Computed values

InGa3As2Sb2 (space group R3m) / optB88-vdW / E$_{form}$: -0.19 eV per atom
Rh$_{2}$In$_{3}$ (space group P$\bar{3}$m1) / SCAN+rVV10 / density of states N(E) averaged over approximately E$_{F}$ ± 0.2 eV: 0.604 states/eV per atom
Hf$_{3}$S$_{3}$Se$_{2}$Te (space group P3m1) / optPBE-vdW / density of states N(E) averaged over approximately E$_{F}$ ± 0.2 eV: 0.198 states/eV per atom
Sr$_{2}$PdSe (space group R$\bar{3}$m) / r2SCAN / CBM effective mass: 0.21 m₀
ZrWVN2 (space group Cc) / SG4 / density of states N(E) averaged over approximately E$_{F}$ ± 0.2 eV: 0.494 states/eV per atom
ordered ZnS$_{0.25}$Te$_{0.75}$ (space group Amm2) / PBEsol / E$_{form}$: -0.45 eV per atom
potassium rubidium vanadium oxide (KRb2VO4) (space group I-42m), P = 2.5 GPa / r2SCAN (remark: without LO-TO splitting) / ω$_{max}$(Γ): 839 1/cm
BeCdSe$_{2}$ (space group Cm), -2.25% biaxial strain in the (010) plane / HSE06 / computed E$_{g}$^dir: 2.738 eV
TiHf$_{2}$B$_{6}$ (space group P6/mmm) / WC / density of states N(E) averaged over approximately E$_{F}$ ± 0.2 eV: 0.119 states/eV per atom
ordered Sc$_{0.5}$Al$_{0.5}$N (space group P4/nmm) / HSE06 / computed electronic band gap: 1.29 eV
KAuC$_{2}$ (space group P4$_{2}$/mmc) / PBEsol / volume: 24.4 A^3/atom
Ti$_{4}$CN$_{3}$ (space group Cmmm) / PBEsol / density of states N(E) averaged over approximately E$_{F}$ ± 0.2 eV: 0.354 states/eV per atom / polycrystalline shear modulus in the Voigt-Reuss-Hill approximation: 208.4 GPa / polycrystalline Young's modulus (Hill): 505.4 GPa / Poisson's ratio (Voigt–Reuss–Hill average): 0.213 / polycrystalline P-wave velocity: 10.28 km/s / transverse acoustic velocity v$_{T}$ in polycrystalline form: 6.212 km/s